DFT results

* Na₂Rb₂Se (R3̄m): linear response in r2SCAN r2SCAN electron-phonon coupling strength 0.19
* Be₄C₅Hf₃ (R3̄m): linear response in r2SCAN r2SCAN electron-phonon coupling strength 0.20
* tetragonal PSn: linear response in r2SCAN r2SCAN electron-phonon coupling strength 0.37
* As₂Ge₂Mo₅ (C2/m): linear response in r2SCAN r2SCAN electron-phonon coupling strength 0.25